Within r2SCAN meta-GGA, Zr2CuGeSi3 (#63) is found to have an E_f of -0.59 eV per atom.
Sr2TmGaSe5 (#36) was studied in HSE06 hybrid DFT (remark: 4f levels left out), where its calculated direct band gap equals 2.11 eV.
the Co2CrGa(110) surface (#225) was studied in r2SCAN meta-GGA, where its E_ad of H using r²SCAN equals -1.032 eV.
Within r2SCAN+rVV10, Sc5Ni4Ge6 (#71) is found to have a B_0 of 125 GPa.
Within r2SCAN meta-GGA, VRu15B24 (#156) is found to have a ρ of 8.13 g cm⁻³, an energy above the convex hull of competing phases of 30 meV per atom, a cohesive energy E_c of 6.55 eV per atom and a DOS at E_F of 0.25 per eV per atom.
Within r2SCAN meta-GGA, PdSeO4 (#15) is found to have an atomic volume of 15.4 A^3/atom.
Within r2SCAN meta-GGA, the Mg8Hg4CdZn3S16(100) surface (#119) is found to have an E_surf of 0.52 J/m².
Ra3Ti2O7 (Fmm2) was studied in HSE06 hybrid DFT, where its atomic volume equals 15.4 A^3/atom.